We ran rev-vdW-DF2 on the reaction CH3NC(CH2)NCH2* → CH3NC(CH2)NCH* + H* on Ru(10-11) (remark: not checked against measurements) and found that its reaction energy with each species adsorbed separately is -0.29 eV.
When the reaction CH3CH2OH* + O* → CH3CH2O* + OH* on Mo(110) is calculated with r2SCAN+rVV10//rev-vdW-DF2 (remark: not checked against measurements), the reaction energy with each species adsorbed separately is -0.55 eV.